DFT results

Mn2Mo3Pt2Ni3 (P4/mmm), under biaxial strain of +2% in the (110) plane by DFT (PBEsol) → lattice constant a 2.675 angstrom, c-axis lattice parameter 18.81 angstrom, ρ 11.91 g cm⁻³, mean distance to the closest neighbouring atom 2.586 angstrom, shortest Mo nearest-neighbour distance 2.605 angstrom, maximum distance from Mo to its first-shell neighbors 2.809 angstrom